Computed values

Crystal  Symmetry  Method  Remark  Result  measured
rhombohedral lanthanum silver selenide LaAg$_{3}$Se$_{3}$  R$\bar{3}$, rhombohedral  r²SCAN+rVV10  -  Se 4p-band center vs. VBM (occupied states) -2.56 eV  -
triclinic C$_{10}$H$_{10}$FeN$_{4}$O$_{10}$  P$\bar{1}$, triclinic  DFT-HSE06  -  calculated minimum direct band gap 2.47 eV  -
rhombohedral yttrium magnesium telluride Y$_{2}$MgTe$_{3}$  R$\bar{3}$c, rhombohedral  r²SCAN+rVV10  -  wavelength of the reflectance dip 540 nm; reflectance at the dip 14 %  -
monoclinic LiYSiO$_{4}$  P2$_{1}$/c, monoclinic  DFT-HSE06  -  calculated E$_{gap}$ 6.98 eV  -
hexagonal ordered Ti$_{2}$In$_{0.5}$Al$_{0.5}$N  P$\bar{6}$m2, hexagonal  DFT-r2SCAN  -  mean Ti Bader volume 10.3 Å^3; mean In Bader volume 24.0 Å^3; mean Al Bader volume 21.4 Å^3; mean N Bader volume 11.5 Å^3  -
tetragonal ordered TiIn$_{0.2}$Ga$_{0.8}$  P4/mmm, tetragonal  DFT-r2SCAN  -  Ti-3d N(E$_{F}$) per eV per Ti atom 1.04; In-5s N(E$_{F}$) per eV per In atom 0.014; In-5p N(E$_{F}$) per eV per In atom 0.18; Ga-4s N(E$_{F}$) per eV per Ga atom 0.019; Ga-4p N(E$_{F}$) per eV per Ga atom 0.16  -
PrNiIn  P-62m  DFT-r2SCAN  metallic, and in good metals electrons carry most of the heat  ratio of bulk to shear moduli (K/G) 3.17; longitudinal sound velocity v$_{L}$ 3.81 km s⁻¹; transverse sound velocity 1.80 km s⁻¹; mean sound velocity v$_{m}$ 2.02 km s⁻¹; characteristic Debye temperature Θ 216 K; κ$_{ph}$,min 0.53 W/m·K  -
Ca2Rh4GaAs3  P-4m2  DFT-r2SCAN  -  absorptive part of the interband relative permittivity at 3 eV 8.0; absorptive part of the interband relative permittivity at 5 eV 5.6  -
BaAg2Zn5  Immm  DFT-r2SCAN  -  abs. cross section per particle volume (small sphere in water, 400–700 nm) 16 μm²/μm³; abs. cross section per particle volume (small sphere in water, 700–1350 nm) 3.1 μm²/μm³  -
rhombohedral potassium cyanide (KCN)  R3m, rhombohedral  DFT-r2SCAN  -  pressure derivative of the band gap -111 meV/GPa; calculated slope of E$_{g}$ versus the natural logarithm of volume 2.15 eV; calculated direct-gap volume deformation potential a$_{V}$ -0.12 eV; K 19.4 GPa  KCN (cubic, Fm-3m): bulk modulus 14.3 GPa (single crystal, 298 K, derived from single-crystal elastic constants)
orthorhombic palladium chromium oxide PdCrO$_{4}$  Cmmm, orthorhombic  DFT-r2SCAN  -  K$_{0}$ 249 GPa  -
tetragonal titanium cobalt silicide Ti$_{4}$Co$_{4}$Si$_{7}$  I4/mmm, tetragonal  DFT-r2SCAN  -  K$_{0}$ 199 GPa  -